MoSe2, sheet, +1.5% biaxial strain in its plane; DFT (r2SCAN); ΔE vs. the undeformed cell 6.130 meV per atom; average in-plane stress (tensile positive) 1.998 N/m
ordered Hf₀.₅Zr₀.₅Se₂, two-dimensional structure, uniaxial strain ε_yy = -2.4%, y in-plane and ⊥ shortest lattice vector; GLLB-SC; calculated electronic band gap 0.75 eV
ZnGa₂O₄ spinel; optB88-vdW (remark: doubtful: it includes the strain energy of another functional's geometry); E_f -1.98 eV per atom
Bi₆TeSe₅ (#156); PET-OMAD-S+D3(BJ) (machine-learned potential); shear modulus (VRH average) 19.19 GPa; Young's modulus (Voigt–Reuss–Hill average) 50.70 GPa; elastic tensor component C11 72.41 GPa; elastic tensor component C12 28.38 GPa; elastic tensor component C13 41.05 GPa; elastic tensor component C33 59.67 GPa
MoWS₃Te (#156); PBE+D3(BJ); calculated lowest direct band-gap energy E_dir 0.811 eV
GaAlNP (#156), biaxial ε_∥ = -0.8%, (0001) plane; DFT (r2SCAN); cell volume per atom 15.1 Å³/atom
rock-salt ZrAs; DFT-PBEsol; E_f -1.16 eV per atom
TaMnB2 (Amm2), +1.5% biaxial strain in the (010) plane, other dimensions held; vdW-DF-C09; net magnetic moment μ 0.44 μB/atom
IrPd₃ (#187), P = 2 GPa; DFT (LDA); length of lattice vector a 2.703 Å; cell length c 17.75 Å; ρ 15.13 g/cc; avg. NN distance r_NN 2.695 Å; smallest first-neighbour distance of palladium 2.688 Å; first-shell Pd bond distance (max.) 2.731 Å
ordered Si₀.₅Ge₀.₅ (#119), +1% axial strain in the [110] direction; DFT (r2SCAN); lowest zone-centre optic mode frequency (negative when imaginary) 91.14 cm^-1
LaAu₃InAl (#10); DFT-PBEsol; mean density of states in a window of roughly ±0.2 eV centred on E_F 0.455 states/eV per atom
WSSe, two-dimensional structure, uniaxial strain ε_xx = +1%, x ∥ shortest lattice vector; DFT (r2SCAN) (remark: doubtful); m_h* (harmonic average over directions) 0.400 m_e
K₂GeO₃ (#15); DFT-PBE; electron band mass 0.52 m_e
PdAu₂In₃ (#65), biaxial ε_∥ = -2%, (100) plane; DFT (r2SCAN); cell volume per atom 21.3 Å³/atom
HfSnS₄ (#156), [1-100], [11-20] shear strain component = +0.75%; rev-vdW-DF2 (remark: doubtful); electron band mass 0.56 m_e
Au₃Cu₂Ag₃ (#115), biaxial ε_∥ = -1.5%, (001) plane; EAM (force field); ΔE vs. the undeformed cell 2.621 meV per atom; average in-plane normal stress (+ tensile, − compressive) -1.856 GPa